At the MACE-MPA-0+D3(BJ) (machine-learned potential) level, SrCaHf2O6 (space group Cmmm, No. 65) shows an E_form of -3.6 eV per atom.
According to LDA, Sn3GeO4 (space group Cm, No. 8) (remark: doubtful: it includes the strain energy of another functional's geometry) has an E_form of -1.5 eV per atom.
According to PET-OMAD-S (machine-learned potential), CdAl2Se2Te2 (space group P1, No. 1) has an E_form of -0.5 eV per atom.
At the PBE+D3 level, Cs2CdSnBr5Cl (space group Amm2, No. 38) shows an E_form of -1.8 eV per atom.
According to r²SCAN+rVV10, niccolite (nickel arsenide) has an E_form of -0.3 eV per atom. Experimentally, it has a formation enthalpy of -72 kJ/mol, or -0.373 eV/atom (hexagonal, 298 K).
At the PBEsol level, NaLiMn2O4 (space group Pmm2) shows an E_form of -1.8 eV per atom.
At the LDA level, Ba2SbTaO6 (space group P4/mmm, No. 123) (remark: doubtful: it includes the strain energy of another functional's geometry) shows an E_form of -2.8 eV per atom.
According to PET-OMat-S (machine-learned potential), SnSi2C3 (space group P3m1, No. 156) has an E_form of 0.2 eV per atom.
According to SevenNet-0 (machine-learned potential), TiSn3Te8 (space group R-3m, No. 166) has an E_form of -0.3 eV per atom.
According to r²SCAN, SrSnS2 (space group P21/c, No. 14) (remark: doubtful: it includes the strain energy of another functional's geometry) has an E_form of -1.5 eV per atom.
According to PBE, RbBiSe2 (space group R-3m) has an E_form of -0.8 eV per atom.
At the PBE level, Hf7Nb2 (space group P-6m2) shows an E_form of 0.1 eV per atom.
At the SevenNet-0+D3(BJ) (machine-learned potential) level, Sr2TiSnO6 (space group C2/m, No. 12) shows an E_form of -2.8 eV per atom.
According to PBEsol, NiWSi4 (space group F222, No. 22) has an E_form of -0.1 eV per atom.
According to optB88-vdW, WZrS3Te (space group P-6m2) (remark: doubtful: it includes the strain energy of another functional's geometry) has an E_form of -0.9 eV per atom.
At the PBE+D3(BJ) level, AuGaS2 (space group P4/nmm) shows an E_form of -0.3 eV per atom.
At the r²SCAN level, Zr3SiGe2O12 (space group P2, No. 3) (remark: doubtful: it includes the strain energy of another functional's geometry) shows an E_form of -2.8 eV per atom.
According to PBEsol, Ti3SiGe4 (space group P3m1, No. 156) has an E_form of 0.5 eV per atom.
According to PBEsol, Sn2SSe (space group Cm, No. 8) has an E_form of -0.5 eV per atom.
At the PBEsol level, Zr2Ti2Ge3Si5 (space group C2, No. 5) shows an E_form of -0.6 eV per atom.
According to optB88-vdW, AsScSe2Te (space group R3m) (remark: doubtful: it includes the strain energy of another functional's geometry) has an E_form of -0.8 eV per atom.
According to rev-vdW-DF2, WTaSe3Te (space group P3m1, No. 156) has an E_form of -0.5 eV per atom.
According to LDA, TaWMoP3 (space group P3m1, No. 156) has an E_form of -0.8 eV per atom.
According to PBE, Pt4Zn3Si3 (space group P2/m, No. 10) has an E_form of -0.5 eV per atom.
At the rev-vdW-DF2 level, SiAs2CSe5 (space group P3m1, No. 156) shows an E_form of 0.4 eV per atom.
At the PBEsol level, Co2Ni2SiGe (space group Pm) shows an E_form of -0.4 eV per atom.
At the PET-OMat-S (machine-learned potential) level, TaMoS2Se2 (space group P-6m2) (remark: doubtful: it includes the strain energy of another functional's geometry) shows an E_form of -0.9 eV per atom.
According to PBE, ScSi2TaO8 (space group I-4m2, No. 119) (remark: doubtful: it includes the strain energy of another functional's geometry) has an E_form of -2.9 eV per atom.
At the PBE level, ScMnNi4In2 (space group R-3m, No. 166) shows an E_form of -0.3 eV per atom.
According to PBE, Hf2ZrSiO8 (space group I-4m2, No. 119) (remark: doubtful: it includes the strain energy of another functional's geometry) has an E_form of -3.2 eV per atom.
According to LDA, Cd3ZnS4 (space group Pm, No. 6) (remark: doubtful: it includes the strain energy of another functional's geometry) has an E_form of -0.7 eV per atom.
According to PBEsol, VNiGeSi (space group Pm, No. 6) has an E_form of -0.3 eV per atom.